When CaFeIn4 in Pmma, No. 51 is calculated with DFT-r2SCAN, the N(E_F) is 0.31 per eV per atom.